triclinic Ag4TiGeS6 (space group P1, No. 1) / LDA (remark: doubtful: it includes the strain energy of another functional's geometry) / energy relative to the composition-weighted average of Ag2GeS3 and Ag2TiS3 in their Cc forms: -5.232 meV per atom